Computed values

At the vdW-DF-C09 level, the (110) face of TiMnFeCo [F-43m, no. 216] (6.1 Å thin film) (remark: doubtful) shows a work function of 4.41 eV.

At the DFT (r2SCAN) level, Mn substituting for Cu in ScNiCu [I4mm] (1 in 9) shows a substitution energy of 0.16 eV.

At the HSE12s level, the (10-10) face of Ti2NiAl3 [P6_3/mmc, no. 194] (8.8 Å thin film) (remark: doubtful: it includes the strain energy of another functional's geometry) shows a surface energy of 1.84 J/m².

At the DFT (r2SCAN) level, ordered Zr0.5Ti0.5Ni2Si6 [C2/m, no. 12] shows a formation energy of -0.26 eV per atom.

According to MS1, ordered Hf0.375Ti0.625N [R-3m, no. 166] (remark: doubtful: it includes the strain energy of another functional's geometry) has a formation energy of -1.73 eV per atom.

According to optPBE-vdW, the (110) face of TaRhCoZn [F-43m, no. 216] (8.5 Å thin film) (remark: doubtful: it includes the strain energy of another functional's geometry) has a surface energy of 1.94 J/m².

According to r2SCAN+rVV10, V substituting for Ti in TiSe2O6 [R3] (1 in 4) has a net spin moment of the cell of 1 μB and a largest spin moment on one atom of 1.003 μB.

At the r2SCAN+D3(BJ)-ATM level, the (100) face of RbLi2F3 [I4/mmm, no. 139] (5.8 Å thin film) shows a surface energy of 0.59 J/m².